DFT results

[r2SCAN] monoclinic Sr2Co2P2N (#12): magnitude of the N quadrupole coupling constant = 0.397 MHz, highest ν_NQR(N) = 0.392 MHz
[r2SCAN] Ca2FeAlPO3 (P4/nmm): 11 component of the elastic stiffness tensor in Voigt notation = 199 GPa, 12 component of the elastic stiffness tensor in Voigt notation = 107 GPa, 13 component of the elastic stiffness tensor in Voigt notation = 55.7 GPa, 33 component of the elastic stiffness tensor in Voigt notation = 166 GPa, 44 component of the elastic stiffness tensor in Voigt notation = 79.2 GPa, 66 component of the elastic stiffness tensor in Voigt notation = 125 GPa
[r2SCAN] tetragonal Sc3InAl2 (#123): volume-normalized absorption cross section of a small nanosphere in water (400–700 nm) = 16 μm²/μm³, volume-normalized absorption cross section of a small nanosphere in water (700–1350 nm) = 6.6 μm²/μm³
[r2SCAN] orthorhombic Ca3SeS2 (#71): mean Bader basin volume V_Bader of Ca = 13.5 Å^3, mean Bader basin volume V_Bader of Se = 36.7 Å^3, mean Bader basin volume V_Bader of S = 33.7 Å^3